La2Pd3NiGa2 in P3m1, Sr substituting for La (14-fold site), 1 in 8 | DFT-PBEsol | density of states within about 0.4 eV of the Fermi level 0.569 states/eV per atom
Ni2AgAl3 in P4/mmm | HISS | calculated band gap 0.00 eV
Y2NiSi2 in C2/m, (001) surface, 8.8 Å film | DFT-PBEsol | surface energy 1.37 J/m²
YAlCO in R-3m, neutral Al-on-Y antisite (next to 6 O), 32-atom cell | r2SCANh | calculated widest gap near the Fermi level 1.223 eV | calculated gap between filled and empty levels 1.223 eV
Li5CuSb2S8 in P1 | PET-OMAD-S (machine-learned potential) | shear modulus (Hill average) 13.73 GPa | Young's modulus (Hill average) 36.45 GPa | highest zone-centre vibration of the computed cell 403.5 cm⁻¹ | energy of mixing from Cu3SbS4 and Li3SbS4 in the Pmn21 structure 3.250 meV/atom | Poisson's ratio (Hill average) 0.327 | longitudinal speed of sound in a polycrystal 4.253 km/s
AgRbSe₃ in C2/c, substitutional Sb impurity at the Se site (4-fold site), 1 in 18 | DFT-HSE06 | calculated widest gap near the Fermi level 1.114 eV | calculated gap between filled and empty levels 1.114 eV | net spin moment of the cell 1 μB | largest spin moment on one atom 0.464 μB
NiMgSi in Pnma, (010) surface plane, 7.9 Å film | DFT-r2SCAN | mean distance to the nearest neighbour 2.394 Å | distance between the film's outermost nuclei 6.221 Å | shortest distance between two atoms 2.213 Å
MoVC in P3m1, (112̄0) surface plane, 5.9 Å film | DFT-r2SCAN | work function 3.92 eV
TiHf₂S₅Se in Cm | r2SCAN+D3(BJ) | volume 21.8 Å³ per atom
Pt2Si3 in P63/mmc, Rh substituting for Si (6-fold site), 16.7% Rh | DFT-PBEsol | density of states within about 0.4 eV of the Fermi level 0.409 states/eV per atom
ZnAu₅Sr in I4̄m2, (100) surface plane, 10.7 Å film | r2SCAN-L (remark: doubtful) | density of states within about 0.2 eV of the Fermi level 0.304 states/eV per atom
Nb5Ir4Rh in P4/mmm, (101) surface, 8.4 Å film | DFT-PBEsol | calculated band gap 0.00 eV
MoNbV₂S₈ in Imm2, substitutional Cd impurity at the vanadium site, 1 in 4 | HSE06+D3(BJ) (remark: doubtful: it includes the strain energy of another functional's geometry) | substitution energy 4.59 eV
PtCoZr₄ in I422, (100) surface plane, 13.0 Å film | r2SCAN+rVV10 | surface energy 2.14 J/m²
AuScBaS₃ in P2₁/m | DFT-PBEsol | formation energy -1.56 eV per atom
AuAgSb₂Te₂ in Cm | DFT-r2SCAN | density of states within about 0.4 eV of the Fermi level 0.235 states/eV per atom | shear modulus (Hill average) 15.38 GPa | Young's modulus (Hill average) 39.26 GPa | energy of mixing from AgSbTe and AuSbTe in the C2/m structure 6.695 meV/atom | Poisson's ratio (Hill average) 0.277 | longitudinal speed of sound in a polycrystal 2.537 km/s
CuIrS2 in P21/m | DFT-HSE06 | calculated band gap 1.94 eV
ordered Cu₂HgSiS₂Te₀.₅Se₁.₅ in P1 | DFT-PBEsol | formation energy -0.32 eV per atom
As₂OSeS in C2/m | DFT (LDA) | calculated band gap 0.96 eV
La2PtPdP2 in Amm2 | DFT-HSE06 | calculated band gap 0.00 eV
Hf2Ta5NbC6 in R3m, far pair | r2SCAN+SOC | density of states within about 0.4 eV of the Fermi level 0.372 states/eV per atom
ordered Cd₀.₈Zn₀.₂S₀.₂Te₀.₈ in R3m, (112̄0) surface plane, 4.4 Å film | DFT-r2SCAN | calculated smallest direct gap 2.444 eV
Sn₃Ge₃Se₄Te₂ in Cm | BLYP | calculated widest gap near the Fermi level 0.339 eV | calculated gap between filled and empty levels 0.339 eV
Zr₃ScY₂N₆ in C2/m, (010) surface plane, 4.9 Å film | DFT-HSE06 | calculated band gap 0.00 eV